Computed values

optB88-vdW//r²SCAN+rVV10 gives (cyclopentadienyl)trimethoxohafnium adsorbed on bare (111) face of copper (0.88 nm² cell) (remark: not checked against measurements) a molecular adsorption energy (negative if bound) of -1.05 eV. r²SCAN+rVV10 predicts that bis(ethylcyclopentadienyl)ruthenium adsorbed on a full inhibitor layer of hexanethiol (bound by HexSH → C6H13S* + ½ H2; 5.7 per nm²), less one molecule per cell, on bare Ru(0001) (1.57 nm² cell) (remark: not checked against measurements) has a molecular adsorption energy (negative if bound) of -0.56 eV. optB88-vdW//r²SCAN+rVV10 predicts that tricarbonyl(trimethylenemethane)ruthenium adsorbed on a full inhibitor layer of butanal (bound by butanal → C4H7O* + ½ H2; 4.0 per nm²) on bare (110) face of tungsten (1.48 nm² cell) (remark: not checked against measurements) has a molecular adsorption energy (negative if bound) of -0.54 eV. rev-vdW-DF2//r²SCAN+rVV10 predicts that bis(ethylcyclopentadienyl)ruthenium adsorbed on a full inhibitor layer of 2,2,6,6-tetramethyl-3,5-heptanedione (enol) (bound by Hthd + NH2* → C11H19O2* + NH3; 1.7 per nm²), less one molecule per cell, on a-Si3N4 surface bearing 4.3 NH2 groups and 4.3 NH groups per nm² (1.16 nm² cell) (remark: not checked against measurements; crowded by its periodic images; one patch of a glass that a learned potential made; the reference layer relaxed to a lower form; the slab has a lower form) has a molecular adsorption energy (negative if bound) of -0.91 eV. ωB97M-V//r²SCAN+rVV10 predicts that pyridine adsorbed on SiOCH, modeled as methylated amorphous SiO2 with 2.8 Si-CH3 and 1.4 OH per nm² (1.45 nm² cell) (remark: not checked against measurements; one patch of a glass that a learned potential made; the slab may have a lower form) has a molecular adsorption energy (negative if bound) of -0.82 eV. optB88-vdW//r²SCAN+rVV10 gives tricarbonyl(trimethylenemethane)ruthenium adsorbed on a full inhibitor layer of acetylacetone (enol) (bound by Hacac → C5H7O2* + ½ H2; 3.4 per nm²) on bare TiN(100) (1.78 nm² cell) (remark: not checked against measurements; its electronic state is in doubt) a molecular adsorption energy (negative if bound) of -0.58 eV. optB88-vdW//r²SCAN+rVV10 predicts that H2 adsorbed on hydroxylated monoclinic ZrO2(-111), with 4.5 bridging OH per nm², carrying the product of O-H* + RuCp2 → O-Ru(C5H5)* + CpH (1.33 nm² cell) (remark: not checked against measurements; the precursor's own reaction is doubtful) has a molecular adsorption energy (negative if bound) of -0.07 eV. r²SCAN+rVV10 gives Mo(CO)6 adsorbed on a full inhibitor layer of butyl(dimethylamino)dimethylsilane (bound by SiMe2(nBu)(NMe2) → SiC8H20N* + ½ H2; 2.0 per nm²) on bare Mo(110) (1.54 nm² cell) (remark: not checked against measurements) a molecular adsorption energy (negative if bound) of -0.53 eV. RPBE//r²SCAN+rVV10 gives MoO2Cl2 adsorbed on bare (111) face of iridium (1.02 nm² cell) (remark: not checked against measurements; the adsorbed molecule has a nearly broken bond) a molecular adsorption energy (negative if bound) of -0.08 eV. r²SCAN+rVV10 predicts that tricarbonyl(trimethylenemethane)ruthenium adsorbed on a full inhibitor layer of acetic acid (bound by AcOH + OH* → C2H3O2* + H2O; 3.4 per nm²), less one molecule per cell, on amorphous WO3 with 4.1 OH per nm² (a model of tungsten's native oxide) (1.46 nm² cell) (remark: not checked against measurements; one patch of a glass that a learned potential made) has a molecular adsorption energy (negative if bound) of -0.78 eV. optB88-vdW//r²SCAN+rVV10 gives dicarbonyl(methylcyclopentadienyl)(nitrosyl)molybdenum adsorbed on amorphous Al2O3 surface with an OH density of 7.2 nm⁻² (1.11 nm² cell) (remark: not checked against measurements; one patch of a glass that a learned potential made; the slab has a lower form) a molecular adsorption energy (negative if bound) of -1.22 eV. rev-vdW-DF2//r²SCAN+rVV10 predicts that (benzene)(1,3-cyclohexadiene)ruthenium adsorbed on amorphous TiO2 surface with an OH density of 4.1 nm⁻² (1.46 nm² cell) (remark: not checked against measurements; one patch of a glass that a learned potential made) has a molecular adsorption energy (negative if bound) of -0.97 eV. HSE06-D3(BJ)//r²SCAN+rVV10 gives PH3 adsorbed on buckled-dimer p(2×2) phase of the clean Si0.5Ge0.5 (100) face (1.22 nm² cell) (remark: not checked against measurements; one random arrangement of the alloy) a molecular adsorption energy (negative if bound) of -1.38 eV. r²SCAN+rVV10 gives Mo(C6H6)2 adsorbed on Cu2O(100) surface bearing 5.6 bridging OH groups per nm², representing the native oxide of copper (1.43 nm² cell) (remark: not checked against measurements; a structure isn't fully relaxed) a molecular adsorption energy (negative if bound) of -0.98 eV. RPBE//r²SCAN+rVV10 predicts that H2 adsorbed on clean (110) surface of RuO2 (1.18 nm² cell) (remark: not checked against measurements; its electronic state is in doubt; r2SCAN+rVV10's magnetism here may be an artefact) has a molecular adsorption energy (negative if bound) of -0.17 eV. optB88-vdW//r²SCAN+rVV10 predicts that MoO2Cl2 adsorbed on a full inhibitor layer of ethanol (bound by EtOH → C2H5O* + H*; 5.1 per nm²), less one molecule per cell, on clean C54-TiSi2(001) (1.57 nm² cell) (remark: not checked against measurements; the slab has a lower form) has a molecular adsorption energy (negative if bound) of -1.87 eV. r²SCAN+rVV10 gives (cyclopentadienyl)tris(dimethylamido)hafnium adsorbed on a full inhibitor layer of ethanol (bound by EtOH + OH* → C2H5O* + H2O; 5.9 per nm²) on amorphous HfO2 surface with an OH density of 6.7 nm⁻² (1.19 nm² cell) (remark: not checked against measurements; one patch of a glass that a learned potential made) a molecular adsorption energy (negative if bound) of -0.78 eV. rev-vdW-DF2//r²SCAN+rVV10 gives tetrakis(dimethylamido)hafnium adsorbed on a full inhibitor layer of trimethoxy(propyl)silane (bound by Si(nPr)(OMe)3 + H* → SiC5H13O2* + CH4O; 1.6 per nm²) on amorphous Ta2O5 with 4.7 OH per nm² (1.27 nm² cell) (remark: not checked against measurements; one patch of a glass that a learned potential made; the slab has a lower form) a molecular adsorption energy (negative if bound) of -0.79 eV.